{"formula": "Nb4Hf3Sr2Ba2O15", "sg": "P4/mbm", "xc": "DFT (r2SCAN)", "volume [Å³ per atom]": 13.7}
{"formula": "Cu2SnSb2", "sg": "P63/mmc", "xc": "DFT (r2SCAN)", "volume [Å³ per atom]": 21.4}
{"formula": "FeMnSi2Te2", "sg": "C2/m", "xc": "DFT (r2SCAN)", "volume [Å³ per atom]": 19.7}
{"formula": "Ti5WO13 (titanium tungsten oxide)", "sg": "P2/m", "xc": "DFT (r2SCAN)", "volume [Å³ per atom]": 12.3}